{"compound": "wurtzite beryllia", "system": "Se substitutional on O", "method": "r2SCAN meta-GGA", "remark": "may be far off, from a poor partition", "net atomic charge of Se from Bader analysis, defect charge state +6 [e]": 2.06, "net atomic charge of Se from Bader analysis, defect charge state +4 [e]": 0.76, "net atomic charge of Se from Bader analysis, defect charge state +3 [e]": 0.21, "net atomic charge of Se from Bader analysis, defect charge state +2 [e]": -0.38, "net atomic charge of Se from Bader analysis, defect charge state +1 [e]": -0.95, "net atomic charge of Se from Bader analysis, defect charge state 0 [e]": -1.59}